First-principles data

Nb3S2 (I4/mmm) was studied in r2SCAN+D4, where its E_f equals -0.89 eV per atom.
Cu2Ga2W3MoO16 (Pc) was studied in HSE06, where its E_f equals -1.80 eV per atom.
monoclinic Nb₃TiS₆ (Pm) was studied in r2SCAN+rVV10, where its bulk elastic modulus equals 92 GPa.
Within r2SCAN, Tm3Pt2Ga9 (Immm) is found to have a theoretical density of 10.14 g/cm3, an energy above the convex hull of competing phases of 21 meV atom⁻¹ and a N(EF) of 0.27 per eV per atom.
The (114) surface of Ba4Zn5As4O3 (I-4m2) was studied in r2SCAN+rVV10, where its E_surf equals 0.84 J/m2.
Within HSE06, as a correction to r2SCAN+U+rVV10, a (0001)-oriented trigonal MoHfMnO₇ surface (P3̄) is found to have an ionization energy (HSE06) of 10.14 eV and a HSE06 electron affinity of the most stable surface of 6.45 eV.
The (0001) surface of 1T-SnSe2 (P-3m1) was studied in r2SCAN+rVV10, where its ionisation energy equals 6.33 eV.
Interstitial Cu in PbCd2O4 (Pbam) was studied in r2SCAN, where its volume change on inserting one Cu atom equals 21.0 Å3 and its net spin moment change of the simulation cell after inserting one copper atom equals 0.00 Bohr magnetons.
Within r2SCAN, a (210)-oriented cubic WSc₆N₈ surface (Fm3̄m) is found to have an E_surf of 1.87 J/m2.
The (012) surface of La3CuO6 (P2/m) was studied in r2SCAN+U, where its E_surf equals 0.99 J/m2.
Within HSE06, Hg2Ta2O7 (C2/c) is found to have a volume per atom of 13.0 Å^3/atom.
Within r2SCAN, tetragonal Ni₈Ba₃CsGe₂As₆ (P4/mmm) is found to have a theoretical density of 6.40 g/cm3, an energy above the convex hull of competing phases of 39 meV atom⁻¹, an atomization energy per atom of 4.06 eV per atom and a N(EF) of 0.65 per eV per atom.